{"formula": "Ga₃Al₂B₃P₈", "sg": "P222", "xc": "r2SCAN meta-GGA", "energy of formation [eV per atom]": -0.4}
{"formula": "Y₄ScS₄", "sg": "I4/m", "xc": "GGA-PBEsol", "elastic constant C33 [GPa]": 223.4, "elastic constant C44 [GPa]": 29.22, "Poisson's ratio (Hill average)": 0.281, "longitudinal speed of sound in a polycrystal [km/s]": 5.739, "transverse speed of sound in a polycrystal [km/s]": 3.167, "elastic Debye temperature [K]": 378.8}
{"formula": "PtAg₂ (101̄1)", "sg": "P3̄m1", "case": "4.6 Å thick", "xc": "GGA-PBEsol", "surface energy [J/m²]": 1.6}
{"formula": "Zr4InGeN2", "sg": "P-6m2", "case": "neutral Ge-on-In antisite, 32-atom cell, from the pure elements", "xc": "r2SCAN meta-GGA", "defect formation energy [eV]": 0.2}